Simulation summary

Q: What does PBEsol give for cubic ruthenium monosilicide [Pm-3m, cubic] (under a constant hydrostatic tension of 2 GPa, in tension along [100], other stresses relaxed, stress and strain counted from the hydrostatic state) (remark: past the first instability in r2SCAN)?
A: The true tensile stress (at 8.8% tensile strain) is 27.0 GPa, the true tensile stress (at 10% tensile strain) is 27.1 GPa and the true tensile stress (at 12.5% tensile strain) is 26.4 GPa.

Task: estimate the r²SCAN result for an ordered alloy with Os substituting for 1 of 16 Cu atoms in copper [Fm-3m, cubic] (neutral Cu15Os cell of symmetry Im-3m, in tension along [110], other stresses relaxed) (remark: run without spin, though a magnetic state lies lower at the highest stress).
Answer: true tensile stress (at 1% tensile strain) 1.43 GPa, true tensile stress (at 2.5% tensile strain) 3.12 GPa, true tensile stress (at 5% tensile strain) 4.80 GPa, true tensile stress (at 6.2% tensile strain) 5.08 GPa, true tensile stress (at 6.7% tensile strain) 5.11 GPa and true tensile stress (at 7.5% tensile strain) 5.03 GPa

Task: estimate the RPBE result for tetragonal ruthenium(IV) oxide [P42/mnm, tetragonal] (rutile-type structure, in tension along [001], other stresses relaxed).
Answer: true tensile stress (at 1% tensile strain) 3.81 GPa, true tensile stress (at 2.5% tensile strain) 9.53 GPa, true tensile stress (at 5% tensile strain) 18.7 GPa, true tensile stress (at 7.5% tensile strain) 27.0 GPa, true tensile stress (at 10% tensile strain) 33.9 GPa and true tensile stress (at 12.5% tensile strain) 39.4 GPa

Q: What does PBEsol give for cubic gallium antimonide [F-43m, cubic] (in uniaxial strain normal to (100), lateral lattice held)?
A: The true tensile stress (at 18% tensile strain) is 10.5 GPa, the true tensile stress (at 21% tensile strain) is 11.3 GPa, the true tensile stress (at 24% tensile strain) is 11.9 GPa, the true tensile stress (at 27% tensile strain) is 12.4 GPa, the true tensile stress (at 30% tensile strain) is 12.6 GPa and the true tensile stress (at 33% tensile strain) is 12.8 GPa.

Q: What does PBEsol give for cubic platinum [Fm-3m, cubic] (in tension along [100], other stresses relaxed) (remark: sensitive to the electronic smearing; past the first instability in r2SCAN)?
A: The true tensile stress (at 22.5% tensile strain) is 29.9 GPa, the true tensile stress (at 25% tensile strain) is 31.1 GPa, the true tensile stress (at 27.5% tensile strain) is 31.9 GPa, the true tensile stress (at 30% tensile strain) is 32.3 GPa, the true tensile stress (at 32.5% tensile strain) is 32.4 GPa and the true tensile stress (at 35% tensile strain) is 32.2 GPa.

Task: estimate the PBEsol result for an ordered alloy with Si substituting for 1 of 16 Mo atoms in molybdenum [Im-3m, cubic] (neutral Mo15Si cell of symmetry Pm-3m, in tension along [100], other stresses relaxed).
Answer: true tensile stress (at 1% tensile strain) 3.38 GPa, true tensile stress (at 2.5% tensile strain) 8.04 GPa, true tensile stress (at 5% tensile strain) 14.8 GPa, true tensile stress (at 7.5% tensile strain) 19.9 GPa, true tensile stress (at 10% tensile strain) 23.7 GPa and true tensile stress (at 12.5% tensile strain) 25.1 GPa

Task: estimate the RPBE result for an ordered alloy with Bi substituting for 1 of 8 As atoms in gallium arsenide [F-43m, cubic] (neutral Ga8As7Bi cell of symmetry F-43m, in tension along [111], other stresses relaxed).
Answer: true tensile stress (at 13.6% tensile strain) 8.25 GPa, true tensile stress (at 15% tensile strain) 8.19 GPa and true tensile stress (at 17.5% tensile strain) 6.37 GPa

Task: estimate the RPBE result for cubic nickel monoaluminide [Pm-3m, cubic] (in uniaxial strain normal to (110), lateral lattice held) (remark: past the first instability in r2SCAN).
Answer: true tensile stress (at 12% tensile strain) 20.7 GPa, true tensile stress (at 15% tensile strain) 22.8 GPa, true tensile stress (at 18% tensile strain) 24.0 GPa, true tensile stress (at 21% tensile strain) 24.3 GPa and true tensile stress (at 24% tensile strain) 23.8 GPa

Q: What does RPBE give for tetragonal tin [I41/amd, tetragonal] (white-tin-type structure, in tension along [110], other stresses relaxed)?
A: The true tensile stress (at 1% tensile strain) is 0.54 GPa, the true tensile stress (at 2.5% tensile strain) is 1.29 GPa, the true tensile stress (at 5% tensile strain) is 2.26 GPa, the true tensile stress (at 7.5% tensile strain) is 2.92 GPa, the true tensile stress (at 8.8% tensile strain) is 3.10 GPa and the true tensile stress (at 10% tensile strain) is 3.18 GPa.

Q: What does PBEsol give for cubic indium arsenide [F-43m, cubic] (in tension along [210], other stresses relaxed)?
A: The true tensile stress (at 1% tensile strain) is 0.60 GPa, the true tensile stress (at 2.5% tensile strain) is 1.52 GPa, the true tensile stress (at 5% tensile strain) is 3.03 GPa, the true tensile stress (at 7.5% tensile strain) is 4.48 GPa, the true tensile stress (at 10% tensile strain) is 5.75 GPa and the true tensile stress (at 12.5% tensile strain) is 6.87 GPa.

Q: What does PBEsol give for cubic boron arsenide [F-43m, cubic] (in tension along [210], other stresses relaxed)?
A: The true tensile stress (at 1% tensile strain) is 2.78 GPa, the true tensile stress (at 2.5% tensile strain) is 6.81 GPa, the true tensile stress (at 5% tensile strain) is 13.0 GPa, the true tensile stress (at 7.5% tensile strain) is 18.5 GPa, the true tensile stress (at 10% tensile strain) is 23.2 GPa and the true tensile stress (at 12.5% tensile strain) is 27.1 GPa.

Task: estimate the PBEsol result for tetragonal niobium trialuminide [I4/mmm, tetragonal] (D022 structure, under a constant hydrostatic pressure of 8 GPa, in tension along [001], other stresses relaxed, stress and strain counted from the hydrostatic state) (remark: past the first instability in r2SCAN).
Answer: true tensile stress (at 35% tensile strain) 38.8 GPa

Q: What does PBEsol give for tetragonal zirconium dioxide [P42/nmc, tetragonal] (tetragonal structure, in tension along [100], other stresses relaxed) (remark: past the first instability in r2SCAN)?
A: The true tensile stress (at 32.5% tensile strain) is 27.2 GPa, the true tensile stress (at 35% tensile strain) is 27.2 GPa, the true tensile stress (at 37.5% tensile strain) is 26.9 GPa and the true tensile stress (at 40% tensile strain) is 26.5 GPa.

Task: estimate the r²SCAN result for an ordered alloy with Li substituting for 1 of 16 W atoms in tungsten [Im-3m, cubic] (neutral W15Li cell of symmetry Pm-3m, in tension along [100], other stresses relaxed).
Answer: true tensile stress (at 15% tensile strain) 28.2 GPa and true tensile stress (at 17.5% tensile strain) 27.5 GPa

Q: What does PBEsol give for tetragonal pentamolybdenum trisilicide [I4/mcm, tetragonal] (W5Si3-type structure, in tension along [001], other stresses relaxed)?
A: The true tensile stress (at 1% tensile strain) is 3.42 GPa, the true tensile stress (at 2.5% tensile strain) is 8.02 GPa, the true tensile stress (at 5% tensile strain) is 14.3 GPa and the true tensile stress (at 7.5% tensile strain) is 19.0 GPa.